First-principles data

compound; space group; case; lab value; functional; remark; result
ZrTiAg; -; (100) film, about 9 Å thick, with Li for the outermost Ag; -; DFT-PBEsol; -; "N(E) within ~0.2 eV of EF 1.157 states/eV per atom; electron spin polarization in an energy window around EF 6.96 %; largest on-site spin moment 0.891 μ_B"
CHf3N5Zr3; Pmm2; neutral oxygen interstitial, 24-atom cell; -; DFT-r2SCAN; -; largest host-atom relaxation distance 0.296 Å
BiSbSc2Te6; Pm; sheet, 2 layers; -; HSEsol; -; calculated band-gap energy 0.28 eV
Al5MoTi2; P4/mmm; hafnium substituting for titanium (site 2 of 2), 1 in 8; -; r2SCAN+SOC; -; N(E) within ~0.4 eV of EF 0.609 states/eV per atom
AsSn2Te; P-3m1; phosphorus substituting for tellurium (site 2 of 2), 1 in 9; -; N12; doubtful: it includes the strain energy of another functional's geometry; ΔE_sub 0.69 eV
Br6Rb2Zr; -; (111) film, about 12 Å thick (on the ordered crystal's own axes), with K for the outermost Rb; -; DFT-HSE06; -; calculated min. direct gap 3.953 eV
K4BiSb3S4Se4; Cm; -; -; DFT-r2SCAN; doubtful: it includes the strain energy of another functional's geometry; E_form -0.81 eV/atom
HfZrCN; P4mm; neutral N-on-C antisite (next to 4 Hf and 2 Zr), 48-atom cell; -; DFT-r2SCAN; -; N(E) within ~0.4 eV of EF 0.229 states/eV per atom
NbMo3Al2C2; P3m1; Sn substituting for Al (next to 6 Al, 3 Mo and 3 Nb), 1 in 8; -; DFT-r2SCAN; -; N(E) within ~0.4 eV of EF 0.536 states/eV per atom
AsCuNa2; Cmcm; neutral missing sodium atom, 32-atom cell, from the pure elements; -; DFT (LDA); doubtful: it includes the strain energy of another functional's geometry; E_form 1.68 eV
LaRhAsO; P4/nmm; Sb substituting for As, 1 in 8; -; DFT-r2SCAN; -; ΔE_sub 0.54 eV
AuCuSi2Y; -; (100) film, about 10 Å thick, with Ag for the outermost Au; -; DFT-HSE06; -; calculated band-gap energy 0.00 eV
SbSeZr (100) surface; Immm; 5.6 Å film; -; DFT (LDA); doubtful; N(E) within ~0.2 eV of EF 0.432 states/eV per atom
Cu2Ga2MgSc; P-3m1; -; -; PET-OMat-S (machine-learned potential); -; bulk modulus K 77 GPa
chalcostibite CuS2Sb; Pnma; -; formation enthalpy = -119 kJ/mol (298 K, EMF); DFT-PBEsol; -; E_form -0.29 eV/atom
Sr2AgGeSi2; Fmmm; neutral O interstitial, 24-atom cell; -; r2SCAN+D3(BJ); doubtful: the average over energy may be far from the value at the Fermi level itself, and can even change the other way; N(E) within ~0.4 eV of EF 0.215 states/eV per atom
GeTa2; Pnma; -; -; DFT-PBEsol; -; N(E) within ~0.4 eV of EF 0.391 states/eV per atom
As3B5Sb2 (100) surface; C2; 15.7 Å film; -; DFT-r2SCAN; -; VBM depth below vacuum 5.45 eV
CdIn2O4; I41/amd; Ta substituting for In, 1 in 8; -; AM05; doubtful: it includes the strain energy of another functional's geometry; ΔE_sub -2.36 eV
Co2CuAl3; P4/mmm; -; -; MACE-MPA-0 (machine-learned potential); -; "shear modulus (VRH average) 81.53 GPa; VRH-averaged elastic modulus E 210.3 GPa; stiffness matrix element C11 248.3 GPa; stiffness matrix element C12 122.6 GPa; stiffness matrix element C13 137.8 GPa; stiffness matrix element C33 210.7 GPa"
N6Zn; C2; fluorine substituting for nitrogen (site 4 of 8), 8.33% F; -; DFT-HSE06; -; "calculated widest band gap in the vicinity of the Fermi level 2.911 eV; calculated ε(lowest unoccupied) − ε(highest occupied) 2.911 eV; cell spin magnetic moment 2 μ_B; largest on-site spin moment 0.609 μ_B"
MnPd2Te4; I41/amd; -; -; DFT (LDA); -; "N(E) within ~0.4 eV of EF 0.663 states/eV per atom; electron spin polarization in an energy window around EF -12.62 %; largest on-site spin moment 2.567 μ_B"
Sc2SiTe; R-3m; (10-10) surface, 3.4 Å film; -; DFT-PBEsol; -; calculated band-gap energy 0.00 eV
Ga3InSeTe3; P3m1; bismuth substituting for selenium, 1 in 4; -; HSE06+D3(BJ); -; "calculated widest band gap in the vicinity of the Fermi level 0.674 eV; calculated ε(lowest unoccupied) − ε(highest occupied) 0.000 eV"
AlAs3Ga2; C2; -; -; DFT-PBEsol; -; lowest q = 0 optical phonon frequency ν_opt (minus sign if imaginary) 72.49 cm⁻¹
Ac2AlO6V; Fm-3m; lead substituting for aluminum, 1 in 4; -; r2SCAN+rVV10; -; "cell spin magnetic moment 9 μ_B; largest on-site spin moment 1.959 μ_B"
GeMgPb2Se4; Pmm2; -; -; MN15; -; calculated band-gap energy 1.92 eV
C2O2Rb; P-1; nitrogen substituting for carbon, 1 in 12; -; DFT-PBEsol; doubtful: the cell isn't fully relaxed; "cell spin magnetic moment 1 μ_B; largest on-site spin moment 0.227 μ_B"
Cu2Ga2HfNi2Ti; P-4m2; -; -; DFT-PBEsol; -; N(E) within ~0.4 eV of EF 0.448 states/eV per atom
In5NP4; Cm; neutral In vacancy (site 2 of 5), 30-atom cell; -; M08-SO; doubtful; "calculated ε(lowest unoccupied) − ε(highest occupied) 0.000 eV; cell spin magnetic moment 0.500 μ_B; largest on-site spin moment 0.111 μ_B"
Ag3Au2 (001) surface; Immm; 14.3 Å film; -; DFT (LDA); -; N(E) within ~0.2 eV of EF 0.276 states/eV per atom
Co2Ge2Ni; P-6m2; gold substituting for nickel, 1 in 6; -; DFT-PBEsol; not the ground state; "N(E) within ~0.4 eV of EF 0.924 states/eV per atom; electron spin polarization in an energy window around EF -33.46 %; cell spin magnetic moment 6.6 μ_B; largest on-site spin moment 1.034 μ_B"